DFT results

Formula & Space group & Case & Theory & Result \\
\hline
Na3VOS3 & Cmc2_1, no. 36 & at 300 kelvin & r²SCAN & four-phonon share of heat-carrying phonon scattering in per cent 14; 100 × κ_C/(κ_P + κ_C) 17 \\
HfRhAuZn & I-4m2, no. 119 & - & r²SCAN & Hf-site V_zz -2.76 ×10²¹ V/m²; Hf NQCC (absolute value) 225 MHz; highest Hf NQR frequency 48.1 MHz \\
KPt2S3 & R-3m, no. 166 & - & r²SCAN & K c-axis RMS displacement at 298 K 0.143 Å; rms thermal displacement of K atoms normal to the c axis at 298 K 0.199 Å; Pt c-axis RMS displacement at 298 K 0.131 Å; rms thermal displacement of Pt atoms normal to the c axis at 298 K 0.083 Å; S c-axis RMS displacement at 298 K 0.135 Å; rms thermal displacement of S atoms normal to the c axis at 298 K 0.097 Å \\
Rb4U3S10 & Cmmm & - & r2SCAN+rVV10 & electron occupation of the 4p subshell per rubidium atom 6.0; occupied Rb 4p band center relative to the valence band maximum -10.13 eV; electron occupation of the 6d subshell per uranium atom 2.8; electron occupation of the 5f subshell per uranium atom 2.8; occupied U 5f band center relative to the valence band maximum -1.24 eV; electron occupation of the 3p subshell per sulfur atom 4.5 \\
SrSb2F12 & P-1, no. 2 & chromium atom occupying an antimony lattice site (Cr_Sb), optimal growth conditions for forming the defect & r2SCAN+rVV10 with HSE06 band edges & defect formation energy at mid-gap 0.23 eV \\
AgTeSeO6 & C2/c, no. 15 & - & r²SCAN & Ag-site V_zz 5.43 ×10²¹ V/m²; silver electric field gradient (EFG) asymmetry parameter 0.51; Te-site V_zz -9.60 ×10²¹ V/m²; tellurium electric field gradient (EFG) asymmetry parameter 0.42; Se-site V_zz -7.74 ×10²¹ V/m²; selenium electric field gradient (EFG) asymmetry parameter 0.16 \\
osmium sesquisilicide & Pbcn, no. 60 & nitrogen atom occupying a silicon lattice site (N_Si), 8d: 0.13, 0.4, 0.4 & HSE & E(+/0) - E_VBM 0.68 eV; E_CBM - E(+/0) 0.74 eV; E(0/-) - E_VBM 0.81 eV; E_CBM - E(0/-) 0.62 eV; E(-/3-) - E_VBM 0.88 eV; E_CBM - E(-/3-) 0.55 eV \\
BiOs2O6 & C2/c & - & r²SCAN & Os NQCC (absolute value) 354 MHz; highest Os NQR frequency 193 MHz \\
Cu2HgO4 & I41/a & - & r²SCAN & conduction-band polaron mass 1.4 m0 \\
Cs2LiMn(CN)6 & C2/m, no. 12 & - & r²SCAN & Cs-site V_zz -2.14 ×10²¹ V/m²; cesium electric field gradient (EFG) asymmetry parameter 0.10; Cs NQCC (absolute value) 0.178 MHz; highest Cs NQR frequency 0.038 MHz; Li-site V_zz -0.027 ×10²¹ V/m²; lithium electric field gradient (EFG) asymmetry parameter 0.12 \\
Mg2CoIrAs2 & Ibam & - & r²SCAN & Ir-site V_zz -0.30 ×10²¹ V/m²; iridium electric field gradient (EFG) asymmetry parameter 0.98; Ir NQCC (absolute value) 5.91 MHz; highest Ir NQR frequency 3.40 MHz \\
α-zirconium sulfate & - & at 300 kelvin & r²SCAN & phonon frequency below which 50% of the heat is carried for a grain size of 100 nm 92 cm^-1 \\
CoCrSe2 & Pmm2, no. 25 & - & r2SCAN+rVV10 & 1D u_rms(Co) at 298 K 0.103 Å; 1D u_rms(Cr) at 298 K 0.100 Å; 1D u_rms(Se) at 298 K 0.104 Å \\
BiI3/InSe van der Waals heterostructure & - & - & r2SCAN+rVV10 & interfacial dipole step ΔV -0.047 eV \\
Cs2CeHgCl6 & Pmmn, no. 59 & - & r2SCAN+rVV10 & Hg-site V_zz 4.46 ×10²¹ V/m²; mercury electric field gradient (EFG) asymmetry parameter 0.87 \\
Tl3CrTi2S6 & C2/m & - & r²SCAN & electronic density of states N(E_F) with SO coupling 0.41 per eV per atom \\